r²SCAN+SOC run on TaRu2RhAl2 (space group P4mm), neutral v_Al defect (next to 5 Al, 4 Rh, 4 Ru and 1 Ta), 48-atom supercell finished: near-Fermi-level density of states (DOS, window half-width ≈ 0.4 eV) = 0.573 states/eV per atom
HSE run on La5YSb6 (space group C2/m) finished: near-Fermi-level density of states (DOS, window half-width ≈ 0.4 eV) = 0.094 states/eV per atom
r²SCAN run on SrO4Cl2, neutral v_Sr defect in a sheet, 28-atom host supercell, chemical potentials taken from the elemental phases finished: ΔEf = 8.91 eV
HSE run on TaPd6Bi (space group P4/mmm) finished: near-Fermi-level density of states (DOS, window half-width ≈ 0.4 eV) = 0.436 states/eV per atom
r²SCAN run on Cr2AgS4 (space group C2/m), (001) slab, slab thickness = 15.8 Å finished: near-Fermi-level density of states (DOS, window half-width ≈ 0.2 eV) = 0.258 states/eV per atom, spin polarization around the Fermi energy = 95.70 %, highest spin magnetic moment among all atomic sites = 2.941 μB
HSE run on Mn3Ge (space group Pm-3m), (311) surface, 5.4 Å film finished: near-Fermi-level density of states (DOS, window half-width ≈ 0.2 eV) = 0.314 states/eV per atom, spin polarization around the Fermi energy = 10.48 %, highest spin magnetic moment among all atomic sites = 4.028 μB
TASK run on MgVGe (space group P4/nmm), (100) surface, 5.7 Å film (remark: doubtful) finished: near-Fermi-level density of states (DOS, window half-width ≈ 0.2 eV) = 0.434 states/eV per atom, spin polarization around the Fermi energy = 2.82 %, highest spin magnetic moment among all atomic sites = 2.215 μB
HSE06+D3(BJ) run on TaBSe (space group R-3m), sheet, 1 layer finished: near-Fermi-level density of states (DOS, window half-width ≈ 0.2 eV) = 0.155 states/eV per atom
HSE12 run on Mg3MnO4 (space group I4/mmm), (100) surface, 10.6 Å film (remark: not the ground state) finished: calculated band-gap energy = 2.15 eV
HSE run on B4 MgSe, Ir_Mg defect, x_Ir = 4.17% finished: lattice parameter a = 4.222 Å, unit cell dimension c = 6.815 Å, average distance from the dopant site to its 4 nearest neighbors = 2.521 Å, lattice volume change on a per-atom basis = -0.307 %
MGGAC run on BaSrCa2Pt (space group P2/m), La_Ca defect, 1 in every 12 substituted finished: near-Fermi-level density of states (DOS, window half-width ≈ 0.4 eV) = 0.706 states/eV per atom
GGA-PBEsol run on CaZn2Si2 (space group I4/mmm), (100) slab, slab thickness = 4.2 Å finished: surface formation energy = 1.02 J/m²